r2SCAN predicts that a neutral H interstitial in FeCoNi4 (Pmm2) (36-atom cell) has a DOS within ~0.4 eV of EF of 0.800 states/eV per atom, an electron spin polarization in an energy window around EF of -66.15 %, a net spin magnetic moment per cell of 45.3 μB and a largest single-site spin moment (m_max) of 3.037 μB.